When copper diffusion along the Σ=5 (001) twist boundary of face-centred cubic Rh is calculated with RPBE (remark: the same calculation in r2SCAN missed its lab check; may depend on the cell's width), the migration barrier of the Cu interstitial or interstitialcy (along [310]) is 0.61 eV and the migration barrier of the Cu interstitial or interstitialcy (along [-130]) is 0.61 eV.